| Compound | Symmetry | Method | Current spin polarization P (majority minus minority) [%] | Minimum plasma frequency over all directions [eV] | Largest principal value of the plasma frequency tensor [eV] | Electron mean free path–resistivity product λρ_0 [10⁻¹⁶ Ω m²] | Best-axis resistivity scaling figure of merit ρ0 × λ [10⁻¹⁶ Ω m²] | ρ0λ along the worst transport axis [10⁻¹⁶ Ω m²] |
|---|---|---|---|---|---|---|---|---|
| intermetallic Sc₂Ni₃ | I4/mmm, no. 139 | r2SCAN | 0.00 | 3.76 | 4.16 | 13.1 | 11.2 | 14.3 |
| Sc2SiSe | Cmcm | r2SCAN | 0.00 | 2.09 | 3.75 | 21.8 | 14.0 | 42.9 |
| Sr2Si3 | Cmcm | r2SCAN | 0.00 | 1.49 | 5.19 | 23.7 | 10.3 | 103.7 |
| LaRu2Al10 | Cmcm | r2SCAN | 0.00 | 2.05 | 2.32 | 40.9 | 38.2 | 45.7 |